Calculated properties

crystal & symmetry & system & functional & remark & density of states within about 0.2 eV of the Fermi level [states/eV per atom] & spin polarisation near the Fermi level [%] \\
\hline
MnCo3Ga2 & Cmmm & (010) surface, 5.9 Å film & HSE06 hybrid DFT & doubtful: the cells may be in different spin or electronic states, so their differences needn't come from the stated change & 0.214 & 11.78 \\